DFT results

Formula & Symmetry & System & Method & Remark & Result \\
\hline
charge-neutral 180° DW in monolayer NbOI$_{2}$-type TiOI$_{2}$ & - & started between two chains, two walls per 2 cells & r2SCAN+rVV10 & not checked against measurements; the wall may be at a saddle, and functionals differ widely & domain wall energy (negative if stripe domains are favored) 0.35 meV/Å; polar displacement ratio u$_{max}$/u$_{0}$ (peak between walls over uniform layer) 1 \\
additional Br atom in a-Ru$_{50}$Ta$_{50}$ & - & in one cell, at the most stable site, with nearby atoms Ru 2.43, Ru 2.56, Ta 2.57, Ru 2.58, Ta 2.72, Ta 2.73 Å away & DFT (r2SCAN) & a learned potential made the glass & vibrational frequency ν$_{min}$ of Br (lowest of 3 modes, fixed host) 146 1/cm; frequency of the second-lowest of the three bromine vibrational modes with the host held fixed 169 1/cm; ν$_{max}$ of the three Br modes (host fixed) 206 1/cm \\
IGZO (InGaZnO$_{4}$) & P2/m & point defect N$_{\mathrm{i}}$, Ga and Zn ordered in rows, charge 0, spin 1/2, about Cs symmetry, nucleus: In with 5 O at 2.16 to 2.19 Å and 1 N at 2.18 Å, 2.18 Å from the atom with the most spin & hybrid DFT (HSE06) & the isotropic part lacks core polarization & principal ¹¹⁵In hyperfine coupling constant of smallest magnitude -131 MHz; intermediate-magnitude principal value of the ¹¹⁵In hyperfine tensor -136 MHz; A(¹¹⁵In) principal value (largest in magnitude) -145 MHz \\
gallium(III) nitride (GaN) & - & Ge$_{\mathrm{Ga}}$-v$_{\mathrm{N}}$, charge +1, spin 1/2, about C3v symmetry, nucleus: Ga with 3 N at 1.94 Å, 3.19 Å from the atom with the most spin, mean of 3 alike & PBEsol on HSE06 geometries & - & C$_{Q}$(⁶⁹Ga) 44.0 MHz; atomic spin population (Voronoi partitioning) 0.085 electrons \\
amorphous Ga-Zn oxide (Ga:Zn = 2:1) & - & O atom (bonded to 3 Ga; 2.48 Å from the defect) at interstitial H (charge -1; as H on metal; nearest metals Ga at 1.6 Å, Zn at 2.1 Å, Ga at 2.3 Å, Ga at 2.9 Å and Ga at 3.1 Å) & LAK on r2SCAN geometries & such values missed their lab check; a learned potential made the glass; usually not the lowest form at this charge; includes a lasting rearrangement of the glass & ¹⁷O quadrupolar coupling constant C_Q -4.23 MHz \\
hydroxylated m-HfO$_{2}$($\bar{1}$11) slab carrying 2.3 terminal OH and 2.3 bridging OH groups per square nanometre & - & reaction O-H* + GeCl4 → O-GeCl3* + HCl (first ligand exchange), 1.31 nm² cell & RPBE//r2SCAN+rVV10 & r2SCAN+rVV10 missed its lab check on barriers; other bonds change too; the path ends above the lowest product, and the step's own rise may be far lower; the saddle may be that of another motion & overall ΔE‡ including the desorption step (greatest rise from any state to any that follows it) 0.99 eV \\
cubic diamond (carbon) & - & point defect Nb$_{\mathrm{C}}$, charge -1, spin 1, about Td symmetry, nucleus: Nb with 12 C at 1.90 to 2.59 Å, part of the defect and with the most spin & DD-PBE0 on HSE06 geometries & not checked against measurements & eQV_zz/h of the ⁹³Nb nucleus 0.00 MHz \\
titanium monocarbide (TiC) & Fm$\bar{3}$m & diffusion of interstitial fluorine, at rest F takes a site of C and pushes that atom out, at the highest saddle for diffusion in three dimensions, F next to 1 C and 3 Ti, host C displaced off the lattice sites & DFT (r2SCAN) & - & F LVM energy (lowest of 3 modes, fixed host) 42 meV; second-lowest of the three local vibrational mode energies of F (host atoms fixed) 56 meV; energy of the highest of the three local vibrational modes of F in a frozen host lattice 56 meV \\
NH$_{2}$ adsorbed on fluorinated α-Al$_{2}$O$_{3}$(0001) with 5.1 terminal F and 5.1 bridging F per nm² & - & coverage 0.73 per nm², intact & r2SCAN+rVV10 & - & shortest adsorbate–surface N–Al distance 1.97 Å; largest change in nitrogen-hydrogen bond length on adsorption -0.006 Å \\
Al-doped Σ9 (114)[1$\bar{1}$0] symmetric tilt grain boundary in fcc Rh & - & 0.82 solute atoms per nm² & DFT (r2SCAN) & this method missed its lab check & strongest-binding-site segregation energy, relative to the most stable site in bulk Rh (negative if bound) -0.18 eV \\
tungsten disulphide (WS$_{2}$) & - & lattice W atom given an initial recoil energy, 2H polytype, bonded to 6 S, 150-atom cell at 0 K, at r2SCAN+rVV10's lattice, kicked along [1 -0.71 -0.29 -0.73], 24° from pointing at a bonded neighbour, on a line that passes 1.0 Å from the S atom 2.2 Å ahead & r2SCAN molecular dynamics & not checked against measurements & stored energy of the relaxed damage for a recoil energy of 18.8 eV 9.56 eV; stored energy of the relaxed damage for a recoil energy of 20.6 eV 9.53 eV \\
CHCHCHCHC* → CHCCHCHC* + H* on Al/Cu-terminated η2-CuAl(001) (axes b < c < a) & - & - & rev-vdW-DF2 & this method missed its lab check & transition-state energy relative to the adsorbed reactant 1.36 eV \\
vanadium disilicide (VSi$_{2}$) & P6$_{2}$22 & Br at a vacancy trap on the Si sublattice & r2SCAN+rVV10 on rescaled r2SCAN geometries & not checked against measurements; the lowest interstitial has a host atom off its site, which may take a high barrier to reach; in the undisturbed crystal it would dissolve less, bind to vacancies much more strongly and perhaps move faster & log10 of the vacancy concentration per host atom required to trap 50% of the Br at 100 °C -92.6; log10 of the vacancy concentration per host atom required to trap 50% of the Br at 400 °C -51.2; log10 of the vacancy concentration per host atom required to trap 50% of the Br at 800 °C -32.1 \\
zinc(II) oxide (ZnO) & - & point defect Ni$_{\mathrm{Zn}}$, net spin 3 μB at charge +1 and 2 μB at charge 0 & HISS + one-dimensional multiphonon theory with HSE06 coupling & such values missed their lab check badly, and real capture can be far faster & direct multiphonon-emission cross section for valence-band hole capture at 300 K, q = 0 3.9e-15 cm² \\
reaction Co(tmeda)Cl2* → Co(CH3N(CH2)CH2CH2N(CH3)CH3)Cl2* + H* on Si-terminated CoSi2(111) precovered with 6.1 I per nm² & - & 1.49 nm² cell, tmeda: tetramethylethylenediamine & harmonic transition-state theory on rev-vdW-DF2 & this method missed its lab check on clean surfaces' barriers; an adsorbed state may be short-lived; the layer rearranges into a higher form than its reference, and a lower one may exist; the search may have missed a lower arrangement of the layer; the barrier may be too low, as DFT didn't follow the whole path; may be too fast, as any rise to the separated fragments isn't counted & log10 k$_{f}$(200 °C) in s⁻¹ 5.1; log10 k$_{f}$(300 °C) in s⁻¹ 6.5; log10 k$_{f}$(400 °C) in s⁻¹ 7.5 \\
monoclinic ZrO2 & P21/c & Mg on Zr's site next to Ta on Zr's site, charge 0, spin 1/2, about C1 symmetry, nucleus: Ta with 7 O at 1.87 to 2.29 Å, part of the defect, 4.26 Å from the atom with the most spin & hybrid DFT (HSE06) & transition-metal guests' couplings missed their lab check; this charge is never the stable one; the PAW potential made test molecules' isotropic parts too large; the isotropic part lacks core polarization; in a test radical the isotropic part was over 25% off the all-electron value & smallest-magnitude principal value of the ¹⁸¹Ta hyperfine coupling tensor -0.20 MHz; intermediate-magnitude principal value of the ¹⁸¹Ta hyperfine coupling tensor -0.26 MHz; ¹⁸¹Ta A-tensor principal component with the largest absolute value -0.55 MHz \\